Computed values

r²SCAN+rVV10 run on PdPt2Te3 (P63/mmc), (10-13) surface finished: work function Φ = 4.84 eV
DFT (r2SCAN) run on Al4 Ge2 Mn3 (Immm) finished: ΔEf = -0.12 eV atom⁻¹
DFT (r2SCAN) run on Ca1 Li3 O5 Sb1 (P-1) finished: calculated smallest valence-to-conduction band separation at the same k-point = 3.96 eV
DFT (r2SCAN) run on Al1 Nb1 O3 (Pca2_1) finished: ΔEf = -2.91 eV atom⁻¹